According to r2SCAN, a (100) film of Y₂Au₂Pb (t ≈ 8 Å, outermost Au atoms replaced with Cd) has a work function of 3.56 eV. According to rVV10, the neutral copper interstitial in FeAs₂O (Pmc2₁) (32-site supercell, all Δμ = 0 relative to the elemental phases) has a formation energy of 0.94 eV. According to PET-OMat-S (machine-learned potential), HgZn₄S₄Se (Imm2) has a shear modulus (Hill average) of 27.70 GPa, a Young's modulus (Hill average) of 72.24 GPa, a Poisson's ratio (Hill average) of 0.304, a longitudinal speed of sound in a polycrystal of 4.422 km/s, a transverse speed of sound in a polycrystal of 2.347 km/s and an elastic Debye temperature of 278.3 K. At the PET-OMat-S (machine-learned potential) level, a sheet of In₄AlGa₃S₆Se₂ shows an energy of mixing from In2Ga2S3Se and In2Al2S3Se as such sheets of -2.987 meV/atom. At the r2SCAN level, platinum replacing nickel (site 1 of 3) in Y₄RhNi₃ (Pmm2) (on 1 of 12 sublattice sites) shows a density of states within about 0.4 eV of the Fermi level of 0.669 states/eV per atom. According to r2SCAN, a neutral vacancy on the tungsten sublattice (15-fold site) in V₉W₄ (R3̄m) (52 atoms per supercell) has a mean outward shift of the defect site's first shell of neighbours of 0.011 Å and a largest shift of a host atom of 0.116 Å. At the r2SCAN level, a neutral Nb-on-Mo antisite in Ti4NbMo3C4 (R3m) (24-atom cell, from the pure elements) shows a formation energy of -0.58 eV. At the r2SCAN level, SnAsTe₃ (P2₁/m) shows a volume of 32.4 Å³ per atom. According to LDA, phosphorus replacing tellurium (3-fold site) in Fe₃Te₄ (R3̄) (on 1 of 16 sublattice sites) has a density of states within about 0.4 eV of the Fermi level of 0.869 states/eV per atom, a spin polarisation near the Fermi level of 4.99 %, a net spin moment of the cell of 20.01 μB and a largest spin moment on one atom of 1.942 μB. At the PBEsol level, a (110) film of magnesium fluoride (MgF₂) (t ≈ 10 Å, outermost F atoms replaced with Br) shows a mean distance to the nearest neighbour of 2.041 Å, a height between the outermost atoms of 10.69 Å and a distance from a replaced site to the nearest atom of the rest of the film of 2.493 Å. According to HSE06, indium replacing molybdenum (site 3 of 3) in Mo₇CrN₈ (P3m1) (on 1 of 14 sublattice sites) (remark: doubtful: it includes the strain energy of another functional's geometry) has a substitution energy of 2.05 eV. At the r²SCAN+rVV10 level, Sn substituting for Ru in B20 RuGe (P213) (1 in 16) shows a substitution energy of 2.55 eV.